[r2SCAN] As1 Mn1 (Fm-3m) (remark: doubtful: the reference from which the result counts may be unsound): relative total energy (Pnma phase taken as zero) = 48.55 meV per atom
[PET-MAD-S 1.6+D3(BJ) (machine-learned potential)] Bi1 Li3 Te3 (R3c) (remark: without LO-TO splitting): ω_max(Γ) = 361 1/cm
[rev-vdW-DF2] B1 Ga1 N1 Sb1 (Pmm2): formation energy from the elements = 0.17 eV per atom
[PBE] Ni1 Pd1 Ru6 Si4 (Pm), (001)-plane biaxial strain: -1.5%: d_max from Ni to its first coordination shell = 2.865 angstrom, relative change in the (001) interplanar spacing = 1.708 %